Simulation summary

Compound  Symmetry  Theory  Remark  Energy per atom referenced to the Ima2 structure [meV/atom]
GeO2  I41/amd  DFT (PBEsol)  -  -38.66
low quartz (SiO₂)  -  rigid-ion Morse (force field)  doubtful  -129.4
orthorhombic ZnGeN₂  -  DFT (PBE)  -  -427.4